Calculated properties

| Formula | Case | Method | Remark | Result |
|---|---|---|---|---|
| amorphous InGaZnO4 | O atom (bonded to 3 In and 1 Ga; 3.24 Å from the defect) at an O vacancy (charge 0; the missing O was bonded to 3 In and 1 Zn; nearest metals Zn at 1.6 Å, In at 1.6 Å, In at 2.3 Å, In at 2.5 Å and Ga at 3.6 Å) | LAK on r2SCAN geometries | such values missed their lab check; a learned potential made the glass | ¹⁷O C_Q 1.74 MHz |
| amorphous indium gallium zinc oxide with an atomic ratio of In:Ga:Zn = 2:1:1 | O atom (bonded to 3 In and 1 Ga; 2.66 Å from the defect) at interstitial H (charge +1; as a hydroxyl; nearest metals Zn at 2.4 Å, Ga at 2.5 Å, In at 2.6 Å, In at 2.7 Å and In at 2.7 Å) | DFT (r2SCAN) | such values missed their lab check; a learned potential made the glass | ¹⁷O C_Q 2.42 MHz; asymmetry parameter η of the electric field gradient tensor 0.74 |
| amorphous indium gallium zinc oxide with an atomic ratio of In:Ga:Zn = 3:1:2 | O atom (bonded to 2 In and 1 Zn; 2.78 Å from the defect) at interstitial H (charge -1; as H on metal; nearest metals Zn at 1.8 Å, In at 1.9 Å, Zn at 2.5 Å, In at 2.7 Å and Ga at 3.3 Å) | LAK on r2SCAN geometries | such values missed their lab check; a learned potential made the glass; usually not the lowest form at this charge; includes a lasting rearrangement of the glass | ¹⁷O C_Q 3.97 MHz |
| amorphous indium gallium oxide with an atomic In:Ga ratio of 1:5 | O atom (bonded to 3 Ga; 2.75 Å from the defect) at an O vacancy holding one H (charge +1; as H on metal; the missing O was bonded to 3 Ga; nearest metals Ga at 1.8 Å, Ga at 2.2 Å, Ga at 2.3 Å, Ga at 2.8 Å and Ga at 3.4 Å) | DFT (r2SCAN) | such values missed their lab check; a learned potential made the glass | ¹⁷O C_Q 5.89 MHz; asymmetry parameter η of the electric field gradient tensor 0.15 |